{"compound": "V_O near the SiO2/4H-SiC interface, polar (0001) and (000-1) faces", "system": "a-SiO2, 2.6 Å from interface 1 with the Si-terminated (0001) face of 4H-SiC, 2-Si-bonded site", "method": "DFT (r2SCAN)", "remark": "one site in one model; not converged with the cell's size; the same calculation in HSE06 missed its lab check", "transition level above valence band of 4H-SiC (+2/0) [eV]": 0.24}